Simulation summary

compound	space group	functional	calculated band gap Eg [eV]
NbMo2Se6	Cm	optB88-vdW	0.0